Computed values

Formula & Space group & lab value & Functional & Double refraction & RI \\
\hline
Ba2Mg3F10 & C2/m, monoclinic & - & r2SCAN, of the electrons alone, at long wavelengths & 0.012 & 1.496 \\
La3Ga5ZrO14 & P321 & - & r2SCAN, of the electrons alone, at long wavelengths & 0.027 & 1.966 \\
MgSb2O6 & P4_2/mnm, tetragonal & refractive index 1.885 (bystromite, at 589 nm) & r2SCANh, of the electrons alone, at long wavelengths & 0.080 & 1.908 \\
Ba3Zr2O7 & I4/mmm & - & B3LYP, of the electrons alone, at long wavelengths & 0.013 & 1.996 \\
wulfenite (PbMoO4) & I41/a & size of the birefringence 0.12 (wulfenite, single crystal, at 589 nm), refractive index 2.36 (wulfenite, at 589 nm, mean index, natural mineral) & r2SCANh, of the electrons alone, at long wavelengths & 0.077 & 2.162 \\
Pr3O4Br & Cmcm, orthorhombic & - & r2SCAN, of the electrons alone, at long wavelengths & 0.019 & 1.971 \\
Pb3O4 & Pbam, orthorhombic & Pb3O4 (minium, P42/mbc): refractive index 2.4 (at 589 nm); Pb3O4 (tetragonal, P42/mbc): size of the birefringence 0.01 (at 589 nm) & r2SCAN, of the electrons alone, at long wavelengths & 0.188 & 2.431 \\
Sr6ScGa(BO3)6 & R-3, rhombohedral & - & r2SCANh, of the electrons alone, at long wavelengths & 0.021 & 1.740 \\
BaY2(TeO3)4 & P-1, triclinic & - & r2SCANh, of the electrons alone, at long wavelengths & 0.131 & 1.804 \\
xenotime-type ScAsO4 & - & - & r2SCAN, of the electrons alone, at long wavelengths & 0.146 & 1.960 \\
CuCdAlTe3 & Cm, monoclinic & - & HSEsol, of the electrons alone, at long wavelengths & 0.054 & 2.780 \\
CaAl2As2O7 & R32 & - & HSE06, of the electrons alone, at long wavelengths & 0.103 & 1.706 \\
MgAl6O10 & Cm & MgAl6O10 (spinel, Fd-3m): refractive index 1.7266 (at 589 nm, synthetic, MgO.3Al2O3) & r2SCAN0, of the electrons alone, at long wavelengths & 0.005 & 1.678 \\
SrSc2O4 & Cmcm & - & r2SCAN, of the electrons alone, at long wavelengths & 0.045 & 2.050 \\
HgP & R-3m & - & r2SCANh, of the electrons alone, at long wavelengths & 1.036 & 4.332 \\
CuAlTe2 & I-42d, tetragonal & refractive index 3.3 (chalcopyrite) & r2SCAN, of the electrons alone, at long wavelengths & 0.008 & 2.929 \\